- bare (-111) surface of monoclinic HfO2, band of the rock of CH3 bonded to N (the highest in wavenumber of 3 such; one mode per cell) at the reacting site after the step SiMe3(NMe2) → SiMe3* + NMe2*, 1.3 nm² cell: r2SCAN+rVV10 (remark: the product may have lower forms) relative contribution of the named vibration to the band 74 %